Calculated properties

B4O5N3H7 (P21); HSE06+D3; volume 8.6 A^3/atom